{"formula": "interstitial H atom near the interface of an Al2O3 layer on Ge(001)", "case": "0.7 Å into the amorphous Al2O3 from interface 1, the upper (001) face of Ge against Al2O3, bonded to 1 O at charge +1, bonded to 1 O at charge -1", "xc": "TASK", "remark": "one site in one model; shallow levels aren't counted; includes a wider rearrangement of the stack; the H stays a proton, with its electrons on the stack's own atoms; its depth differs with its charge", "preferred charge state for a Fermi level at the Ge valence-band edge [e]": 1, "stable charge q with the Fermi energy at the bottom of the Ge conduction band [e]": -1}
{"formula": "oxygen vacancy near the a-SiO2/β-Ga2O3(-201) interface", "case": "3.1 Å into the amorphous SiO2 from interface 2, at a site bonded to 2 Si, Fermi level at the VBM of β-Ga2O3, against O2 molecules", "xc": "DFT-HSE06", "remark": "one site in one model; not converged with the cell's size; not checked against measurements", "formation energy (q = +1) [eV]": 3.57}
{"formula": "clean Co(0001) surface", "case": "band of the skeletal bend at C bonded to two C, Co and N (the 3rd highest in wavenumber of 3 such; one mode per cell) at the reacting site after the step aniline → NHPh* + H* (aniline dissociates at a bond to H), 0.8 nm² cell", "xc": "r²SCAN+rVV10", "remark": "not checked against measurements; the product may have lower forms", "IIR per cell (E ⊥ surface) [km/mol]": 0.6}
{"formula": "bare amorphous InGaZnO4", "case": "band of the Al-O stretch of O bonded to Al, Ga and Zn (mixed with the Ga-O stretch of O bonded to Al, Ga and Zn; skeletal bend at Zn bonded to five O; one mode per cell) at the reacting site before the step AlMe2* → AlMe* + Me* (earlier: AlMe3 monomer dissociates at its bond to Me), 1.2 nm² cell", "xc": "rev-vdW-DF2", "remark": "not checked against measurements; one small patch, and a learned potential made the glass", "IIR per cell (E ⊥ surface) [km/mol]": 32}
{"formula": "the gas-phase protolysis HfI4 + CH3CH2OH → Hf(CH3CH2O)I3 + HI", "xc": "ωB97M-V//ωB97X-D3(BJ)", "remark": "this method missed its lab check on transition metals' reaction enthalpies", "molar reaction enthalpy ΔrH at T = 298 K [kJ/mol]": -34.3, "free enthalpy of reaction ΔrG at 100 °C and 1 bar [kJ/mol]": -35.2, "free enthalpy of reaction ΔrG at 200 °C and 1 bar [kJ/mol]": -35.2, "free enthalpy of reaction ΔrG at 300 °C and 1 bar [kJ/mol]": -35.2, "free enthalpy of reaction ΔrG at 400 °C and 1 bar [kJ/mol]": -35.2}
{"formula": "GaN(0001), with three F for every four top Ga atoms, after replacing 1.9 N per nm² by 3 F each", "case": "1.05 nm² cell", "xc": "r²SCAN+rVV10", "remark": "the polar slab has an unscreened field", "⟨q_Bader⟩ before modification, surface Ga sites taking up 1 added F [e]": 1.75, "mean Bader charge of surface Ga bonded to 1 added F, after modification [e]": 1.83, "average bond length d_avg of unbroken back bonds to F and N (pre-modification, surface Ga that bonds to 1 added F) [Å]": 1.972, "average length of intact back bonds to F and N after modification, for surface Ga bonded to 1 added F [Å]": 2.043}
{"formula": "amorphous In-Ga-Zn-O (In:Ga:Zn = 1:2:1)", "case": "In atom (bonded to 6 O at 2.10 to 2.41 Å), defect-free, quenched sample 5", "xc": "LAK on r²SCAN geometries", "remark": "such values missed their lab check, which had only other elements; a learned potential made the glass", "indium-115 quadrupolar coupling C_Q [MHz]": -233}
{"formula": "Ni2Al3", "sg": "P-3m1, no. 164", "case": "La dissolved, rich limits set by the pure elements or spontaneous vacancies, ignoring other compounds", "xc": "RPBE on r²SCAN geometries", "remark": "the same calculation in r2SCAN missed its lab check; this route is in doubt", "equilibrium activation energy for diffusion by the Ni vacancy mechanism, relative to its most stable site (Ni-rich limit) [eV]": 5.07, "equilibrium activation energy Q for diffusion via Al vacancies in the Ni-rich limit, measured from its lowest-energy site [eV]": 1.51, "equilibrium activation energy Q for diffusion via Ni vacancies in the Al-rich limit, measured from its lowest-energy site [eV]": 2.23, "equilibrium activation energy for diffusion by the Al vacancy mechanism, relative to its most stable site (Al-rich limit) [eV]": 3.63}